PBE+D3(BJ) predicts that orthorhombic B7 In1 P8 (Imm2) has a D$_{calc}$ of 2.716 g/cm³, a nearest-neighbor distance averaged over all atoms of 1.898 angstrom, a cell length a of 3.301 angstrom, a b-axis length of 27.67 angstrom, a cell length c of 5.868 angstrom and an average distance from the In site to its 3 nearest neighbors of 2.171 angstrom. optB88-vdW predicts that monoclinic Al1 N5 Sc4 (C2/m) (remark: doubtful: it includes the strain energy of another functional's geometry) has a formation energy per atom of -2.20 eV atom⁻¹.